Computed values

Calculations on the reaction Si-O-H* + InMe3 → Si-O-InMe2* + CH4 (next cycle's ligand exchange; following O-H* + SiCl4 → O-SiCl3* + HCl and then O-SiCl3* + H2O → O-SiCl2(OH)* + HCl and then O-SiCl2(OH)* + H2O → O-SiCl(OH)2* + HCl and then O-SiCl(OH)2* + H2O → O-Si(OH)3* + HCl; the grafted Si is bonded to one O of the surface) on α-cristobalite SiO<sub>2</sub>(101) surface with 4.9 single silanol groups/nm² (simulation cell of area 1.63 nm²) with r²SCAN+rVV10 yield a highest occupied level of the slab relative to the vacuum level after the reaction and removal of any gaseous product of -6.76 eV, a slab ε<sub>LUMO</sub> referenced to the vacuum level (after the step, any evolved gas removed) of -1.71 eV and a net change over the step in the simulation cell's out-of-plane dipole (positive outwards, initial surface to final surface, any gas-phase product removed) of -0.19 e Å.